Simulation summary

compound, symmetry, system, functional, remark, isotropic hyperfine parameter a(⁶⁹Ga) [MHz], dipolar hyperfine coupling T(⁶⁹Ga) (A∥ = A_iso + 2T) [MHz]
zinc-blende gallium monoarsenide, "F-43m, cubic", "vacancy on the gallium sublattice neighboring interstitial hydrogen, charge -1, spin 1/2, about Cs symmetry, nucleus: Ga with 4 As at 2.46 to 2.49 Å, 2.47 Å from the atom with the most spin, mean of 2 alike", PBEsol on HSE06 geometries, probably depends on the cell's size; the isotropic part lacks core polarization, 23.5, 7.34
beta-Ga2O3, C2/m, "Zn on Ga's site, charge +1, spin 1, on the Ga site with 4 O at a mean 1.84 Å, about Cs symmetry, nucleus: Ga with 4 O at 1.82 to 1.87 Å, 3.22 Å from the atom with the most spin, mean of 2 alike", r2SCAN on HSE06 geometries, the isotropic part lacks core polarization; in a test radical the isotropic part was over 25% off the all-electron value, -16.5, 0.36
hexagonal gallium mononitride, -, "silicon replacing gallium neighboring a vacancy on the gallium sublattice, charge +1, spin 3/2, about C1 symmetry, nucleus: Ga with 4 N at 1.92 to 1.98 Å, 4.75 Å from the atom with the most spin", HSE06, a state with opposed spins is lower; the ground state is unsure; the isotropic part lacks core polarization, -35.1, 0.28
InGaZnO4 (indium gallium zinc oxide), "P2/m, monoclinic", "aluminum replacing zinc neighboring interstitial oxygen, Ga and Zn ordered in rows, charge 0, spin 1/2, about C1 symmetry, nucleus: Ga with 4 O at 1.82 to 1.91 Å, 3.43 Å from the atom with the most spin", r2SCAN on HSE06 geometries, this charge is never the stable one; the isotropic part lacks core polarization; in a test radical the isotropic part was over 25% off the all-electron value, -43.5, 3.37